{"formula": "LuGe2", "sg": "Cmmm, No. 65", "case": "(100)-plane biaxial strain: +2%", "xc": "rev-vdW-DF2", "remark": "doubtful: the cell isn't fully relaxed", "density of electronic states g(E) within roughly 0.2 eV on either side of the Fermi level [states/eV per atom]": 0.399, "ΔE vs. the undeformed cell [meV atom⁻¹]": 4.567, "avg. in-plane stress (+ = tension) [GPa]": 2.285}
{"formula": "Ga2AsSb", "sg": "R3m", "case": "+4.5% uniaxial strain along [0001], other dimensions held", "xc": "DFT-PBE", "density of electronic states g(E) within roughly 0.2 eV on either side of the Fermi level [states/eV per atom]": 0.037}